DFT results

Li2NiSn2 (I41/amd), (100) surface by RPBE → adsorption energy of CO calculated with the RPBE functional -1.57 eV
orthorhombic nickel iridium germanide (Ni3IrGe2) (Pmc21, No. 26), (102) slab by RPBE → adsorption energy of CO calculated with the RPBE functional -1.97 eV
monoclinic Pr2PtZn intermetallic (P21/m, No. 11), (10-1) slab by RPBE → adsorption energy of CO calculated with the RPBE functional -0.94 eV
Ag4SnSe5 (I4/m), (312) surface by RPBE (remark: relaxed again to a volume 10% larger than its try's) → adsorption energy of CO calculated with the RPBE functional -0.36 eV